Calculated properties

compound & space group & system & functional & remark & cell volume per atom [Å³/atom] \\
\hline
monoclinic CaNb$_2$S$_6$ & C2/m & uniaxial strain ε = -2% along [100] & HSE06 & - & 24.2 \\
orthorhombic ordered Sn$_{0.5}$Ge$_{0.5}$ & Pmma & - & r2SCAN & - & 28.9 \\
tetragonal Nb$_4$CrMoB$_4$ & P4/m & - & r2SCAN+rVV10 & - & 11.8 \\
orthorhombic Ni$_3$Cu$_2$Zn$_3$ & Immm & - & PET-OMat-S (machine-learned potential) & - & 12.0 \\
Ge4SiC5 & Cm & +1.5% uniaxial strain along [010] & MACE-MPA-0 (machine-learned potential) & - & 12.2 \\
orthorhombic MoFeGa & Imm2 & parallel spin alignment & PBEsol & - & 12.8 \\
rhombohedral BaLa$_2$Ir & R$\bar{3}$m & +1% (0001) biaxial strain & r2SCAN+SOC & - & 42.0 \\
orthorhombic Mn$_5$Ga & Cmmm & - & MACE-MPA-0 (machine-learned potential) & doubtful: it relaxed to a cell whose proportions differ from the given one's by over 8% & 11.8 \\
trigonal Rb$_2$LiCrI$_6$ & P$\bar{3}$m1 & -1.5% (0001) biaxial strain & MACE-MPA-0 (machine-learned potential) & - & 39.2 \\
rhombohedral Ga$_5$N$_2$P$_3$ & R3m & - & PET-OMat-S (machine-learned potential) & - & 17.1 \\
orthorhombic Mo$_3$CAs & Cmcm & - & HSE06 & - & 13.4 \\
monoclinic Na$_2$FeGeS$_4$ & C2 & parallel spin alignment & SOGGA & - & 21.9 \\
monoclinic Sc$_2$CuAgO$_4$ & C2/m & at a pressure of 3 GPa & PET-MAD-S 1.6 (machine-learned potential) & - & 12.9 \\
hexagonal W$_2$MoS$_6$ & P$\bar{6}$m2 & - & GFN1-xTB (tight binding) & doubtful: it relaxed to a cell whose proportions differ from the given one's by over 8% & 17.6 \\
tetragonal Ta$_2$Ge & I4/mmm & - & PBEsol & - & 16.7 \\
rhombohedral Ga$_3$Al$_4$P$_6$As & R3m & +2.4% (0001) biaxial strain & r2SCAN & - & 21.5 \\